DFT results

trigonal Ba3As2 (P-3m1, No. 164) | PET-OMat-S (machine-learned potential) | formation energy from the elements -1.0 eV atom⁻¹
hexagonal Al2C (P63/mmc, No. 194) | r2SCAN | formation energy from the elements -0.1 eV atom⁻¹
tetragonal Zn4S2SeTe (I-42m, No. 121) | PET-MAD-S 1.6 (machine-learned potential) | formation energy from the elements -0.8 eV atom⁻¹
tetragonal Hf3ZrTa4N4 (I4mm, No. 107) | PET-OMat-S (machine-learned potential) | formation energy from the elements -1.2 eV atom⁻¹
tetragonal LaSc2Al3 (P4/mmm, No. 123) | PET-OMat-S (machine-learned potential) | formation energy from the elements -0.4 eV atom⁻¹
trigonal Zn3S2Te (P3m1, No. 156) | r2SCAN-L | formation energy from the elements -0.7 eV atom⁻¹
trigonal Zr3NbSi2C2 (P3m1, No. 156) | revTPSS (remark: doubtful: it includes the strain energy of another functional's geometry) | formation energy from the elements -0.8 eV atom⁻¹
La2NiPd (P4/mmm) | PET-OMat-S (machine-learned potential) | formation energy from the elements -0.5 eV atom⁻¹
rhombohedral ZrInSeS (R3m, No. 160) | r2SCAN | formation energy from the elements -1.2 eV atom⁻¹
monoclinic TaMo2N (C2/m, No. 12) | rev-vdW-DF2 | formation energy from the elements -0.5 eV atom⁻¹
rhombohedral NaGeH3 (R3m, No. 160) | PET-OMAD-S (machine-learned potential) | formation energy from the elements 0.0 eV atom⁻¹
CaPtWO6 (P312) | r2SCAN | formation energy from the elements -2.0 eV atom⁻¹
rhombohedral SnHfO3 (R3m, No. 160), started as R3c | HSE06 (remark: doubtful: it includes the strain energy of another functional's geometry) | formation energy from the elements -2.5 eV atom⁻¹
orthorhombic Ga5AlP4Sb2 (Pmm2, No. 25) | PBEsol | formation energy from the elements -0.3 eV atom⁻¹
rhombohedral TiW6 (R-3m, No. 166) | HSE06 | formation energy from the elements -0.1 eV atom⁻¹
triclinic Cu2TlAlSeS3 (P1, No. 1) | PBEsol | formation energy from the elements -0.5 eV atom⁻¹